Computed values

Calculations on the etch step (*Ge)2Ge(OH)2 + H2O(g) + H2O(g) → (*Ge)Ge(OH)3 + *GeH + H2O(g) (H2O breaking the Ge-Ge back bond, with a second H2O as the proton's relay; once the site has reacted with 1 H2O) on H-terminated Ge(100)-(2×1) (one H per dimer atom) (1.28 nm² cell) with r2SCAN+rVV10 yield a zero-point contribution to the activation barrier measured from the adsorbed reactant of -0.16 eV, a ZPE(TS) − ZPE(separated reactants) of 0.05 eV, a zero-point energy correction to the co-adsorption energy of the two reactant molecules of 0.21 eV and a ΔZPE of reaction (isolated reactants to isolated products) of 0.00 eV.

With r2SCAN-D4//ωB97X-D3(BJ), we obtain for the protonolysis channel of the gas-phase WBr₅ + HN(CH₃)₂ reaction leading to W(N(CH₃)₂)Br₄ + HBr (remark: the same calculation in ωB97M-V missed its lab check on transition metals' reaction enthalpies; strong spin-orbit coupling is left out) a 298 K reaction enthalpy of -27.5 kJ/mol.